Calculated properties

HSE predicts that Na2YLaO4 (P2/m) has a calculated E_g^dir of 5.713 eV and a reciprocal of the direction-averaged inverse hole effective mass of 1.277 m_0.
GFN1-xTB (tight binding) predicts that ordered ZrSe2.5S0.5 (Pm) has a calculated E_g^dir of 0.558 eV.
EV93 predicts that SrPb2Te3 (Immm) (in the unit cell of SrSn2Te3) has a calculated E_g^dir of 1.574 eV.
r²SCAN predicts that ordered Mg0.25Cd0.75S0.5Se0.5 (R3m) (+3% (0001) biaxial strain) has a calculated E_g^dir of 0.795 eV.
DD-r²SCANH predicts that C2H4N2S2 (P21/c) (under 2 GPa) has a calculated E_g^dir of 4.033 eV.
HSE predicts that CsLuZnF6 (P312) (on the lattice of CsScZnF6) has a calculated E_g^dir of 7.764 eV.
HSE predicts that BaMnCO3F2 (P63/m) (alternating spin-up and spin-down (0001) planes) has a calculated E_g^dir of 5.666 eV and a maximum local spin moment of 4.600 μB.
r²SCAN+D3(BJ) predicts that strontium nitride fluoride (Fd-3m) has a calculated E_g^dir of 1.777 eV.
HSE predicts that Cs2Hg2Te3 (C2/m) (applied [100]–[010] shear of +3%) has a calculated E_g^dir of 0.975 eV, an E(ε) − E(0) of 0.924 meV per atom and a shear component of the stress tensor of 0.223 GPa.
optB88-vdW predicts that B7NP6 (I-4m2) (-1.5% (001) biaxial strain) has a calculated E_g^dir of 0.752 eV.
SCAN gives monoclinic zinc tungsten oxide a calculated E_g^dir of 3.144 eV.
WC gives GeC2N4 (Pn-3m) (in the unit cell of SiC2N4) a calculated E_g^dir of 4.675 eV.
r²SCAN+D3(BJ)-ATM predicts that SnSb6Te10 (R-3m) has a calculated E_g^dir of 0.337 eV.
LDA predicts that Rb2Al2Se3S (Pm) has a calculated E_g^dir of 2.864 eV.
optB88-vdW predicts that thallous nitrite (P3121) ((0001) in-plane biaxial strain of +2.4%, no out-of-plane cell relaxation) has a calculated E_g^dir of 1.888 eV.
HSE gives Bi2Si2O7 (C2/m) (+1% (001) biaxial strain) a calculated E_g^dir of 3.462 eV, a reciprocal of the direction-averaged inverse hole effective mass of 0.867 m_0, an E(ε) − E(0) of 1.379 meV per atom and an average in-plane stress (σ_xx + σ_yy)/2 (tensile > 0) of 1.664 GPa.